- Lu5Ge3O (space group P63/mcm, No. 193), neutral O vacancy (V(O)), 36-atom supercell, referenced to the pure elements: GGA-PBEsol energy of formation 5.90 eV
- Nb3Ta2HfC6 (space group P3m1, No. 156), neutral Ta vacancy (V(Ta)) (site 1 of 2), 48-atom supercell, referenced to the pure elements: GGA-PBEsol energy of formation 6.01 eV
- FeLiO3 (space group R-3, No. 148), neutral H at an interstitial site (H(i)), 40-atom supercell, referenced to the pure elements: r2SCAN meta-GGA energy of formation -1.07 eV
- In9Y2Mg (space group P4/mmm, No. 123), neutral Y vacancy (V(Y)), 24-atom supercell, referenced to the pure elements: r2SCAN+SOC (remark: doubtful: it includes the strain energy of another functional's geometry) energy of formation 2.29 eV
- LaYBi2 (space group R-3m), neutral Li interstitial, 28-atom cell, from the pure elements: r2SCAN+SOC (remark: doubtful: it includes the strain energy of another functional's geometry) energy of formation 0.17 eV
- Al2LaC2 (space group P-3m1, No. 164), neutral C self-interstitial (C(i)), 30-atom supercell, referenced to the pure elements: PET-OMat-S (machine-learned potential) energy of formation 2.29 eV
- VBaO2H (space group P4/mmm, No. 123), neutral O self-interstitial (O(i)), 30-atom supercell, referenced to the pure elements: rMS-RPBEl (remark: doubtful: it includes the strain energy of another functional's geometry) energy of formation -2.17 eV
- AlBNP (space group Pmc21, No. 26), neutral B-on-Al antisite (B(Al)), 64-atom supercell, referenced to the pure elements: DFT-LDA (remark: doubtful: it includes the strain energy of another functional's geometry) energy of formation 1.97 eV
- AlGaIn2P4 (space group Pc, No. 7), neutral In-on-P antisite (In(P)) (next to 1 Al, 2 Ga and 1 In), 32-atom supercell, referenced to the pure elements: PBEsol+D3(BJ) (remark: doubtful: it includes the strain energy of another functional's geometry) energy of formation 2.49 eV
- Ga2Cu2ScCa (space group P-3m1, No. 164), neutral Ca vacancy (V(Ca)), 36-atom supercell, referenced to the pure elements: r2SCAN meta-GGA (remark: doubtful) energy of formation 3.57 eV
- Sr2CaAg2 (space group P4/mbm), neutral Ca vacancy, 30-atom cell, from the pure elements: r2SCAN meta-GGA energy of formation 0.88 eV
- Ti3Si5C8 (space group Pm, No. 6), neutral C vacancy (V(C)) (site 6 of 8), 32-atom supercell, referenced to the pure elements: MACE-MPA-0+D3(BJ) (machine-learned potential) energy of formation 0.79 eV
- ordered Si0.5Ge0.3Sn0.2 (space group Imm2, No. 44), neutral Sn vacancy (V(Sn)) (next to 2 Ge and 2 Si), 30-atom supercell, referenced to the pure elements: HSE06 hybrid DFT (remark: doubtful: it includes the strain energy of another functional's geometry) energy of formation 2.91 eV
- ScSrSb (space group P4/nmm, No. 129), neutral Sc-on-Sb antisite (Sc(Sb)), 24-atom supercell, referenced to the pure elements: GGA-PBEsol energy of formation 4.11 eV
- RuLaBa2O6 (space group R-3, No. 148), neutral La-on-Ba antisite (La(Ba)), 30-atom supercell, referenced to the pure elements: r2SCAN meta-GGA (remark: not the ground state) energy of formation -1.22 eV
- TaCa5N4F2 (space group Amm2, No. 38), neutral Ca vacancy (V(Ca)) (5-fold site), 36-atom supercell, referenced to the pure elements: MACE-MPA-0 (machine-learned potential) energy of formation -0.96 eV